{"formula": "MgCaGeCl6", "sg": "P4_2nm, no. 102", "xc": "DFT-HSE06", "calculated energy band gap [eV]": 4.8}